amorphous In-Zn-O with In:Zn = 1:1, O atom (bonded to 2 In and 2 Zn at 1.92 to 2.27 Å) (the lower in coupling of 2 such), quenched sample no. 7, free of defects
functional: HSE06 on r2SCAN geometries
remark: such values missed their lab check; a learned potential made the glass
quadrupole coupling C_Q of ¹⁷O: 1.96 MHz

non-crystalline In–Ga–Zn oxide with [In]:[Ga]:[Zn] = 3:1:1, In atom (bonded to 7 O; to 6 O without the defect; 3.92 Å from the defect) at an O vacancy holding two H (charge +2; as one H on metal and a hydroxyl; the missing O was bonded to 1 In and 2 Ga; nearest metals Ga at 1.9 Å, Ga at 2.2 Å, In at 2.8 Å, In at 3.4 Å and In at 3.5 Å)
functional: LAK on r2SCAN geometries
remark: such values missed their lab check, which had only other elements; a learned potential made the glass
quadrupole coupling C_Q of ¹¹⁵In: -236 MHz